[DD-RSH-CAM] BeCdSn2As4 (I-4, #82), v_As: donor level (+/0) above E_v = 0.07 eV, donor level (+/0) below E_c = 0.79 eV, acceptor level (0/−) above E_v = 0.35 eV, acceptor level (0/−) below E_c = 0.52 eV